Simulation summary

NaCrP2S6 (Fdd2) | r2SCAN meta-GGA | largest atomic moment: 2.75 μB | magnetisation: 0.15 T | lead of parallel spins over the best other order: 2.1 meV per magnetic atom
TiTa₃S₆ (P6₃22, No. 182) | r2SCAN+rVV10 | computed band gap: 0.00 eV
Ca₃O₂ (Fddd, No. 70) | r2SCAN meta-GGA | volume: 18.1 Å³/atom
RaOs₂O₆ (P3̄1m, No. 162) | r2SCAN meta-GGA | energy of formation: -1.64 eV/atom
BaLaCu₂O₄ (Cmmm, No. 65) | HSE06 hybrid DFT | net moment: 0.00 μB/atom
MnScTiO₅ (P2₁/m, No. 11) | r2SCAN+U | energy of formation: -3.09 eV/atom
La₃Mn₂N₅ (Immm, No. 71) | r2SCAN meta-GGA | shear modulus: 87 GPa | Young's modulus: 219 GPa
BiPtAlSe4 (P21/m) | r2SCAN+rVV10 | volume: 25.1 Å³/atom
CuGaP (P3, No. 143) | r2SCAN+rVV10 | density: 5.32 g/cm³ | energy above competing phases: 82 meV/atom | cohesive energy: 3.83 eV/atom | states at Fermi level: 0.18 per eV per atom
Ag₂FeSbC₂O₄F₁₂ (Cm, No. 8) | HSE06 hybrid DFT | computed least direct gap: 2.70 eV
MgHBO₂ (C2, No. 5) | HSE06 hybrid DFT | computed least direct gap: 6.41 eV
Co₃Se₄ (P3̄1m, No. 162) | r2SCAN meta-GGA | largest atomic moment: 2.06 μB | magnetisation: 0.10 T | size of the spin polarisation at Fermi level: 59 % | lead of parallel spins over the best other order: -30 meV per magnetic atom
CoRu₂ (P3̄m1, No. 164) | r2SCAN meta-GGA | energy of formation: 0.11 eV/atom
BiMnO₃ (R3, No. 146) | r2SCAN+U | density: 8.33 g/cm³ | energy above competing phases: 27 meV/atom | states at Fermi level: 0.04 per eV per atom; vs experiment: BiMnO3 (perovskite): density = 8.43 g/cm³ (from unit-cell volume)
NiPd5In2 (P4/nmm) | r2SCAN meta-GGA | bulk modulus: 162 GPa
rocksalt VN(100) surface (Fm3̄m, No. 225) | r2SCAN meta-GGA | surface energy: 1.19 J/m2
La5Al11 (Imm2) | r2SCAN meta-GGA | energy of formation: -0.44 eV/atom
PtHf₂S₅ (P6₃/mmc, No. 194) | r2SCAN+rVV10 | volume: 23.3 Å³/atom
SrMn₂Co₂GaAl₂As (P4mm, No. 99) | r2SCAN meta-GGA | net moment: 0.00 μB/atom
BiCuTiO₄ (Cc, No. 9) | r2SCAN+rVV10 | volume: 12.7 Å³/atom
Al₄Ge₃ (Amm2, No. 38) | r2SCAN meta-GGA | energy of formation: 0.02 eV/atom
MoS (P6₃/m, No. 176) | r2SCAN+rVV10 | net moment: 0.00 μB/atom
W₂FeB₆ (P6₃/mmc, No. 194) | r2SCAN meta-GGA | density: 9.98 g/cm³ | cohesive energy: 6.66 eV/atom | states at Fermi level: 0.185 per eV per atom
Pd₃AgSe (Pa3̄, No. 205) | r2SCAN meta-GGA | density: 10.22 g/cm³ | energy above competing phases: 4 meV/atom | cohesive energy: 3.73 eV/atom | states at Fermi level: 0.28 per eV per atom